Within PBEsol on rescaled r2SCAN geometries, Nb (space group Im-3m) (remark: not checked against measurements) is found to have an area-normalized bulk ballistic conductance G_bal/A along [100] at 300 K of 1.98 ×10¹⁵ S/m².

An indium vacancy (VIn) in c-In2O3 (charge 0, spin 1/2, on the In site with 6 O at a mean 2.19 Å, about C2 symmetry, nucleus: In with 5 O at 2.05 to 2.21 Å, 3.16 Å from the atom with the most spin, mean of 2 alike) was studied in HSE06, where its net spin within the atom's Voronoi cell equals 0.000 electrons.

Within DLPNO-CCSD(T)/CBS//B3LYP-D4 plus ωB97M-V/SMD solvation, HF-induced splitting of Si(OSiH3)(OH)2-OSiH3 (SiO2 model cluster) at its Si–O bond under aqueous conditions (no further explicit waters, etchant at 1 mol/L, associative path) (remark: this method missed its lab check) is found to have a ΔG(separated reactants → reactant complex) at 25 °C of 11.7 kJ mol⁻¹, a ΔG‡(TS1) vs. separated reactants (Si–F formation + H transfer, 25 °C) of 110.8 kJ mol⁻¹, a relative Gibbs energy of the intermediate adduct (25 °C, separated reactants taken as zero) of 14.6 kJ mol⁻¹, a G(TS2) − G(separated reactants) for Si–O bond breaking with H transfer at 25 °C of 107.2 kJ mol⁻¹ and a product-complex free energy at 25 °C, referenced to the free reactants of -0.8 kJ mol⁻¹.

a Si dangling bond (backed by two Si and one O) near the interface of Al-doped HfO2/SiO2 on Si(001) (0.6 Å into the Si from interface 1, the upper (001) face of Si against SiO2) was studied in HISS (remark: one site in one model; the same calculation in HSE06 failed its lab check), where its Hubbard U of the defect level, U_eff, with q = 0 as the middle charge state equals 1.14 eV.

layered hexagonal (held flat) AlN with Zn on 25% of the cation sites and Ta on 12.5% of the cation sites (stress-free, one quasi-random Al30Zn12Ta6N48 cell) was studied in PBEsol (remark: not checked against measurements), where its E − Ewz equals 133.5 meV per formula unit.

La,Ti-codoped polar orthorhombic (Pca2_1) Hf0.5Zr0.5O2 with La on 6.25% and Ti on 3.12% of the cation sites and compensating vacancies on 1.56% of the O sites (stress-free, one quasi-random Zr15Hf14La2TiO63 cell) was studied in PBEsol (remark: not checked against measurements), where its bulk modulus (Voigt–Reuss–Hill average) equals 193 GPa and its shear modulus (Voigt–Reuss–Hill average) equals 93 GPa.

Within ωB97M(2)//ωB97M-V, the gas-phase reaction Hf(MeCp)Et3 → Hf(MeCp)HEt2 + C2H4 (remark: not checked against measurements; the saddle lies below the separated products) is found to have a one-step activation enthalpy at 298 K of 103.8 kJ mol⁻¹.

Within optB88-vdW//r2SCAN+rVV10, the reaction Ru(tmm)(CO)3 → Ru(tmm)(CO)2* + CO (Ru(tmm)(CO)3 = tricarbonyl(trimethylenemethane)ruthenium) at a full inhibitor layer of methanesulfonic acid (bound by MeSO3H + OH* → CH3SO3* + H2O; 3.4 per nm²), less one molecule per cell, on amorphous SiO2 with 4.1 OH per 100 Å² of surface (1.45 nm² cell) (remark: not checked against measurements; a product has no bond to the surface, and might desorb; one patch of a glass that a learned potential made; the slab has a lower form) is found to have an E(adsorbed products) − E(separated reactants) of 0.70 eV and an overall reaction energy, separated reactants to separated products of 1.06 eV.